Pd3Se4 [C2/m], (0 0 1) surface by RPBE -> E_surf 0.1 J/m²
Zn3Se2S [Cc] by r2SCAN -> ΔE_f -0.9 eV/atom
Cs2TeSe2 [Cmc21] by r2SCAN+rVV10 -> mass per unit volume 4.76 g cm⁻³, energy relative to competing phases -58 meV/atom, E_coh 2.93 eV/atom
CaRh3Si2 [P6/mmm] by r2SCAN -> bulk elastic modulus 166 GPa
Sc2CoGeSi [C2/m] by r2SCAN -> mass per unit volume 5.05 g cm⁻³, energy relative to competing phases 3 meV/atom, E_coh 5.09 eV/atom, N(E_F) 0.54 per eV per atom
RbSn3As3 [Pnma] by HSEsol -> volume 30 Å³ per atom
Ti3Se3S [P63/m] by r2SCAN+rVV10 -> bulk elastic modulus 71 GPa
Ga2AlN3 [Imm2] by a search for surface states (r2SCAN) -> theoretical band gap narrowing due to unoccupied surface states 0.16 eV, theoretical extent of occupied surface states into the band gap 0.19 eV, theoretical total in-gap energy width of surface states 0.35 eV